DFT results

| compound | system | theory | atomic-sphere magnetic moment of the CH3 group at t = 6.97 fs [μB] | atomic-sphere magnetic moment of the CH3 group at t = 16.66 fs [μB] | atomic-sphere magnetic moment of the CH3 group at t = 28.66 fs [μB] | atomic-sphere magnetic moment of the CH3 group at t = 48.16 fs [μB] |
|---|---|---|---|---|---|---|
| α-cristobalite SiO2(101) with 4.9 Si-CH3 per nm² | recoil ejection of CH3 from the surface, single trajectory, recoil energy 4.817 eV, whole CH3 group kicked along the outward surface normal, 1 C–Si bond to the surface, group's C atom 0.70 Å below the topmost atom, 1.63 nm² cell, 0 K | r2SCAN molecular dynamics | 0.00 | 0.00 | 0.32 | 0.41 |